Computed values

configuration 515456 of the +2 charge state of the defect formed by inserting 1 carbon atom(s) and 2 silicon atom(s) into the Si lattice by r2SCAN => E − E_start -3.46 eV